Task: estimate the RPBE//rev-vdW-DF2 result for the reaction MoO2(NH2)Cl* + H* → MoO2(NH2)* + HCl* on Mo/N-terminated β-Mo2N(001) (remark: this method puts whole depositions too far uphill).
Answer: reaction energy with each species adsorbed separately 2.24 eV

Task: estimate the RPBE//rev-vdW-DF2 result for (CH3)3CNH(ads) → (CH3)3CN(ads) + H(ads) on Si-terminated Mo5Si3(110) (remark: not checked against measurements).
Answer: reaction energy with each species adsorbed separately -0.08 eV

Task: estimate the optB88-vdW//rev-vdW-DF2 result for CH3CHCHC(ads) → CH2CHCHC(ads) + H(ads) on Si-terminated CoSi2(111) (remark: not checked against measurements).
Answer: reaction energy with each species adsorbed separately 0.37 eV

Task: estimate the r²SCAN+rVV10 result for the reaction Si-H + H2 → Si-H + H2 of one molecule with one Si-H bond in hydrogenated amorphous silicon (a-Si:H) containing 10% hydrogen (H12Si108 supercell) (at one 1.49 Å bond picked as typical, with the attacked Si bonded to 1 H and 3 Si, and the leaving H to 1 Si) (remark: this method missed its lab check on reaction energies; a learned potential made the glass; some cells of the glass have a lower form; an exchange, so it measures only a rearrangement of the glass).
Answer: reaction energy E_rxn (w.r.t. the isolated molecule and bare glass, by-product outgassed, negative if downhill) 0.00 eV

Q: What does optB88-vdW//rev-vdW-DF2 give for the reaction CH2NH2* → CHNH2* + H* on Si-terminated ZrSi2(021) (axes c < a < b) (remark: not checked against measurements)?
A: The reaction energy with each species adsorbed separately is 0.30 eV.

Q: What does r²SCAN+rVV10//rev-vdW-DF2 give for the H-transfer step from adsorbed CH3 to the Cu(111) surface, CH3* → CH2* + H* (remark: not checked against measurements)?
A: The reaction energy with each species adsorbed separately is 0.71 eV.

Task: estimate the rev-vdW-DF2 result for the Si2H6* → 2 SiH3* step on a slab of RuSi(110) (CsCl prototype) terminated by Ru/Si (remark: not checked against measurements; an adsorbate has partly split).
Answer: reaction energy with each species adsorbed separately 0.05 eV

Task: estimate the RPBE//rev-vdW-DF2 result for *CHCCHCC → *CCCHCC + *H on the Al/Rh-terminated RhAl(110) facet (remark: not checked against measurements).
Answer: reaction energy with each species adsorbed separately 0.32 eV